{"compound": "AgNaCl2", "space_group": "P4/mmm", "system": "(110) slab, film thickness 5.5 Å", "method": "HSE06@PBE", "computed smallest valence-to-conduction band gap at the same k-point [eV]": 4.364}
{"compound": "SnO (tin monoxide)", "space_group": "Pbcm", "system": "isolated sheet, 2 layers thick", "method": "rev-vdW-DF2", "computed smallest valence-to-conduction band gap at the same k-point [eV]": 1.979, "measured": "bulk SnO (P4/nmm): smallest direct gap 2.5 eV"}
{"compound": "In2GaAl2As5", "space_group": "Cm", "method": "PBE", "computed smallest valence-to-conduction band gap at the same k-point [eV]": 0.384}
{"compound": "rocksalt strontium oxide", "space_group": "Fm-3m", "system": "(110) slab, film thickness 3.6 Å", "method": "HSE06", "computed smallest valence-to-conduction band gap at the same k-point [eV]": 2.802, "measured": "bulk SrO (NaCl type, Fm-3m): smallest direct gap 5.79 eV (single crystal, 2 K, direct gap at X point)"}